Within PET-MAD-S 1.6+D3(BJ) (machine-learned potential), CaIn₂STe₃ (No. 5) (remark: doubtful: the cell and its end members may not have kept one structure) is found to have an energy of mixing from CaIn2Te4 and CaIn2S4 in the I422 structure of 31.88 meV/atom.